| formula | space group | system | theory | remark | result |
|---|---|---|---|---|---|
| RhCu | Pm-3m | - | MS-PBEl | - | mean density of states in a window of roughly ±0.2 eV centred on E_F 1.013 states/eV per atom; mean Fermi velocity ⟨v_F⟩ 3.817 10⁵ m/s; spin polarisation of the electronic states near the Fermi level -36.65 %; largest on-site spin moment 0.846 Bohr magnetons |
| BaRh3B2 | P6/mmm | +1% biaxial strain in the (0001) plane | r2SCAN+SOC | - | mean density of states in a window of roughly ±0.2 eV centred on E_F 0.281 states/eV per atom; E_strain 3.406 meV atom⁻¹; average in-plane stress (σ_xx + σ_yy)/2 (tensile > 0) 3.827 GPa |
| barium zinc bismuth phosphide (Ba2Zn4Bi3P) | C222 | (001) biaxial strain, ε = +1.5% | r2SCAN+SOC | doubtful | mean density of states in a window of roughly ±0.2 eV centred on E_F 0.246 states/eV per atom; E_strain 3.198 meV atom⁻¹ |
| NbWC | P4/nmm | - | rSCAN | - | mean density of states in a window of roughly ±0.2 eV centred on E_F 0.467 states/eV per atom |
| zinc silver boride (Zn2AgB) | R3m | - | vdW-DF3-opt2 | - | mean density of states in a window of roughly ±0.2 eV centred on E_F 0.235 states/eV per atom; mean Fermi velocity ⟨v_F⟩ 8.827 10⁵ m/s |
| ordered Ba0.5Sr0.5Al2 | Imm2 | - | DFT (LDA) | - | mean density of states in a window of roughly ±0.2 eV centred on E_F 0.196 states/eV per atom |
| Ca-Au-Cu compound Ca2AuCu3 | Cm | lattice fixed to that of Ca2AuZn3 | DFT-r2SCAN | - | mean density of states in a window of roughly ±0.2 eV centred on E_F 0.377 states/eV per atom; Drude ħω_p (rms average over x, y and z) 4.877 eV; orientation-averaged ρλ product 15.56 10⁻¹⁶ Ω m² |
| HfTi2PtAu2Al3 | Amm2 | - | DFT-HSE06 | - | mean density of states in a window of roughly ±0.2 eV centred on E_F 0.283 states/eV per atom |